Calculated properties

The reaction Mo(cht)(CO)3 → C10H7MoO3* + H* (by C-H scission; Mo(cht)(CO)3 = tricarbonyl(cycloheptatriene)molybdenum) at a full inhibitor layer of aniline (bound by aniline → C6H6N* + ½ H2; 2.7 per nm²), less one molecule per cell, on bare W(110) (1.48 nm² cell) was studied in r2SCAN+rVV10, where its reacting C···H separation at the transition state equals 1.60 Å, its reacting H···W separation at the transition state equals 1.92 Å and its reacting C···W separation at the transition state equals 2.19 Å.

The reaction Ru(dmpd)2 → C14H21Ru* + H* (by C-H scission; Ru(dmpd)2 = bis(2,4-dimethylpentadienyl)ruthenium) at a full inhibitor layer of aniline (bound by aniline → C6H6N* + ½ H2; 5.4 per nm²), less one molecule per cell, on bare Cu(111) (1.48 nm² cell) was studied in r2SCAN+rVV10, where its reacting C···H separation at the transition state equals 1.80 Å, its reacting H···Cu separation at the transition state equals 2.19 Å and its reacting C···Cu separation at the transition state equals 3.22 Å.

The reaction Ru(EtCp)2 → C14H17Ru* + H* (by C-H scission; Ru(EtCp)2 = bis(ethylcyclopentadienyl)ruthenium) at a full inhibitor layer of pinacolborane (bound by HBpin → BC6H12O2* + ½ H2; 2.5 per nm²) on clean ruthenium (0001) surface (supercell area of 1.57 nm²) was studied in r2SCAN+rVV10, where its reacting C···H separation at the transition state equals 1.58 Å, its reacting H···Ru separation at the transition state equals 1.65 Å and its reacting C···Ru separation at the transition state equals 3.72 Å.